transition-state theory on optB88-vdW//r²SCAN+rVV10 (no better than guessing on published processes) gives the initial uptake of trichloro(cyclopentadienyl)hafnium with no inhibitor on clean W(110) vs. a-Si3N4 bearing 4.3 NH2/nm² and 4.3 NH/nm² (precursor at 10 Pa) (remark: r2SCAN+rVV10 missed its lab check on sticking probabilities; first steps on ideal surfaces, not a film's selectivity; one patch of a glass that a learned potential made; the slab has a lower form; this approach missed its lab check on selectivity; uptake on W(110) may be too high) a log10 of the relative uptake rate on W(110) versus Si3N4 at 150 °C of 0.4, a log10 of the relative uptake rate on W(110) versus Si3N4 at 250 °C of 1.5 and a log10 of the relative uptake rate on W(110) versus Si3N4 at 350 °C of 2.4.